Simulation summary

- Sb$_4$Se$_5$S, free-standing 2D crystal: r2SCAN+D4 (remark: doubtful: it includes the strain energy of another functional's geometry) energy of mixing from Sb2S3 and Sb2Se3 as such sheets -3.24 meV/atom
- Sb2SeS2, sheet: PET-OMAD-S (machine-learned potential) energy of mixing from Sb2S3 and Sb2Se3 as such sheets 3.816 meV/atom